| crystal | symmetry | system | functional | remark | result |
|---|---|---|---|---|---|
| Ba2Sn3 | Immm | - | PBEsol | - | density 6.065 g/cm³; mean distance to the nearest neighbour 3.250 Å; lattice constant a 5.031 Å; lattice constant b 6.535 Å; lattice constant c 10.51 Å; mean distance from the Sn site to its first shell of neighbours 3.051 Å |
| Au2CuInBi | P3m1 | - | SCAN | - | density of states within about 0.2 eV of the Fermi level 0.355 states/eV per atom |
| RhCu2Al6 | C2/m | at 5 GPa | r2SCAN | doubtful | density of states within about 0.2 eV of the Fermi level 0.259 states/eV per atom |
| Cr2PSi | P-6m2 | - | r2SCAN+rVV10 | - | density of states within about 0.2 eV of the Fermi level 0.516 states/eV per atom; mean Fermi velocity 2.754 10⁵ m/s |
| Ag3BSe3 | R-3c | - | BLYP | doubtful: the gap is so narrow that the bands may be crossed or inverted | computed band gap 0.02 eV |
| Ga3AlAs4 | P3m1 | +0.75% uniaxial strain along [0001] | GFN1-xTB (tight binding) | - | volume 23.5 Å³ per atom |
| zircon-type HfSiO4 | - | +2.25% shear strain between [100] and [001] | HSE06@PBE | - | computed smallest direct gap 7.642 eV |
| Hf2TiNb2N5 | Immm | +0.75% biaxial strain in the (010) plane | PBEsol | - | longest distance from Ti to its first shell of neighbours 2.192 Å; strain normal to the (010) plane -0.246 % |